{"compound": "spinel AlO4V2", "space_group": "#227", "method": "r2SCAN meta-GGA", "crystal density [g cm⁻³]": 4.57, "energy above the lowest-energy combination of other phases [meV per atom]": -43, "cohesive energy [eV/atom]": 6.30, "electronic DOS g(EF) [per eV per atom]": 0.16}
{"compound": "AlF3H2Rb2", "space_group": "#65", "system": "gap: G0W0", "method": "G₀W₀@r2SCAN", "calculated smallest direct gap from G₀W₀, neglecting the electron–hole interaction [eV]": 8.06}